First-principles data

| formula | symmetry | method | reflectance (450 nm) [%] | reflectance (550 nm) [%] | reflectance (633 nm) [%] | reflectance (650 nm) [%] |
|---|---|---|---|---|---|---|
| Mg2 N6 Nb3 Zr1 | C2/m | r2SCAN meta-GGA | 37 | 45 | 52 | 52 |
| La1 O4 Pt2 | I4_1/a | r2SCAN meta-GGA | 18 | 10 | 11 | 13 |
| Au3 Ca2 Ga1 Ge4 | P-4m2 | r2SCAN meta-GGA | 51 | 52 | 56 | 56 |
| Ag1 Ir4 Sc5 | P4/mmm | r2SCAN meta-GGA | 33 | 52 | 63 | 64 |
| La1 Mg4 | I4/m | r2SCAN meta-GGA | 66 | 73 | 70 | 69 |
| Cu2 Mg1 Rh1 Sc4 | R-3m | r2SCAN meta-GGA | 41 | 47 | 51 | 51 |
| BiRhTiO6 | P312 | r2SCAN meta-GGA | 25 | 20 | 14 | 12 |
| As3 Cd2 Eu2 | C2/m | r2SCAN+rVV10 | 40 | 37 | 36 | 36 |
| Cr3 N1 Rh1 | Pm-3m | r2SCAN meta-GGA | 54 | 57 | 59 | 59 |
| Ag1 Ga6 Pd2 | C2/m | r2SCAN meta-GGA | 67 | 64 | 62 | 62 |
| Hf1 Mn1 Ru1 Ta1 | P4mm | r2SCAN meta-GGA | 57 | 54 | 54 | 54 |
| Ca2 Pd1 Rh3 Sn4 | P-4m2 | r2SCAN meta-GGA | 44 | 56 | 62 | 64 |
| Al1 Ru6 Sc5 | Immm | r2SCAN meta-GGA | 42 | 33 | 39 | 45 |
| La1 Pd1 Sb1 | P6_3mc | r2SCAN+rVV10 | 41 | 47 | 54 | 55 |
| Y6Ir5Au | Immm | r2SCAN meta-GGA | 35 | 47 | 63 | 64 |
| Au2 Ni1 Sn4 | R-3m | r2SCAN meta-GGA | 69 | 68 | 66 | 66 |